{"compound": "CoFeTa4O12", "space_group": "Cmmm", "method": "r²SCAN+U and PBEsol+U", "electronic dielectric constant": 5.83, "ionic permittivity": 26.6, "refractive index n": 2.41, "optical birefringence": 0.090, "reflectance in the transparent region below the gap": 0.172, "high-frequency polarizability α∞ [Å³ per formula unit]": 30.6}
{"compound": "gamma-phosphorus(V) nitride", "method": "HSE", "electronic dielectric constant": 4.65, "refractive index n": 2.16, "optical birefringence": 0.191, "reflectance in the transparent region below the gap": 0.134, "high-frequency polarizability α∞ [Å³ per formula unit]": 9.83}
{"compound": "In2AlCrS6 (indium aluminum chromium sulfide)", "space_group": "No. 15", "method": "HSE", "electronic dielectric constant": 6.80, "refractive index n": 2.61, "optical birefringence": 0.117, "reflectance in the transparent region below the gap": 0.199, "high-frequency polarizability α∞ [Å³ per formula unit]": 32.9}
{"compound": "La2Ni2O5 (lanthanum nickel oxide)", "space_group": "No. 84", "method": "r²SCAN+U", "electronic dielectric constant": 5.59, "ionic permittivity": 9.89, "refractive index n": 2.36, "optical birefringence": 0.250, "reflectance in the transparent region below the gap": 0.165, "high-frequency polarizability α∞ [Å³ per formula unit]": 17.1}
{"compound": "Ruddlesden-Popper NaYTiO4", "space_group": "No. 57", "method": "HSE", "electronic dielectric constant": 3.77, "refractive index n": 1.94, "optical birefringence": 0.082, "reflectance in the transparent region below the gap": 0.102, "high-frequency polarizability α∞ [Å³ per formula unit]": 9.98}
{"compound": "Gd2Ti4O11 (gadolinium titanium oxide)", "space_group": "No. 15", "method": "r²SCAN and HSE06", "electronic dielectric constant": 4.58, "ionic permittivity": 20.7, "refractive index n": 2.14, "optical birefringence": 0.110, "reflectance in the transparent region below the gap": 0.132, "high-frequency polarizability α∞ [Å³ per formula unit]": 26.2}
{"compound": "Cu3TiO4 (copper titanium oxide)", "space_group": "No. 10", "method": "r²SCAN+U and HSE06", "electronic dielectric constant": 5.94, "ionic permittivity": 19.0, "refractive index n": 2.44, "optical birefringence": 0.286, "reflectance in the transparent region below the gap": 0.175, "high-frequency polarizability α∞ [Å³ per formula unit]": 13.6}
{"compound": "Li2CaHfF8 (lithium calcium hafnium fluoride)", "space_group": "No. 82", "method": "r²SCAN", "electronic dielectric constant": 2.24, "ionic permittivity": 5.31, "refractive index n": 1.50, "optical birefringence": 0.022, "reflectance in the transparent region below the gap": 0.039, "high-frequency polarizability α∞ [Å³ per formula unit]": 9.48}
{"compound": "TlBe2F5", "space_group": "C2/c", "method": "HSE", "electronic dielectric constant": 2.19, "refractive index n": 1.48, "optical birefringence": 0.027, "reflectance in the transparent region below the gap": 0.037, "high-frequency polarizability α∞ [Å³ per formula unit]": 7.73}
{"compound": "La3Re2O9 (lanthanum rhenium oxide)", "space_group": "No. 2", "method": "HSE", "electronic dielectric constant": 5.11, "refractive index n": 2.26, "optical birefringence": 0.120, "reflectance in the transparent region below the gap": 0.150, "high-frequency polarizability α∞ [Å³ per formula unit]": 26.9}
{"compound": "SrY2S4", "space_group": "Pnma", "method": "r²SCAN", "electronic dielectric constant": 5.44, "ionic permittivity": 10.1, "refractive index n": 2.33, "optical birefringence": 0.070, "reflectance in the transparent region below the gap": 0.160, "high-frequency polarizability α∞ [Å³ per formula unit]": 24.6}
{"compound": "Ag2CrS2F", "space_group": "No. 164", "method": "HSE", "electronic dielectric constant": 7.68, "refractive index n": 2.77, "optical birefringence": 0.430, "reflectance in the transparent region below the gap": 0.221, "high-frequency polarizability α∞ [Å³ per formula unit]": 16.2}
{"compound": "LaAuO", "space_group": "P4/nmm", "method": "r²SCAN", "electronic dielectric constant": 12.4, "ionic permittivity": 11.8, "refractive index n": 3.52, "optical birefringence": 1.078, "reflectance in the transparent region below the gap": 0.311, "high-frequency polarizability α∞ [Å³ per formula unit]": 11.7}
{"compound": "InGaAlSb3", "space_group": "Imm2", "method": "r²SCAN and r²SCAN+rVV10", "electronic dielectric constant": 13.2, "ionic permittivity": 1.56, "refractive index n": 3.63, "optical birefringence": 0.016, "reflectance in the transparent region below the gap": 0.323, "high-frequency polarizability α∞ [Å³ per formula unit]": 35.3}
{"compound": "BaMgSnTe3 (barium magnesium tin telluride)", "space_group": "No. 11", "method": "HSE", "electronic dielectric constant": 7.60, "refractive index n": 2.76, "optical birefringence": 0.410, "reflectance in the transparent region below the gap": 0.219, "high-frequency polarizability α∞ [Å³ per formula unit]": 36.2}
{"compound": "CdZnTe2 (cadmium zinc telluride)", "space_group": "No. 115", "method": "HSE", "electronic dielectric constant": 7.22, "refractive index n": 2.69, "optical birefringence": 0.011, "reflectance in the transparent region below the gap": 0.209, "high-frequency polarizability α∞ [Å³ per formula unit]": 20.1}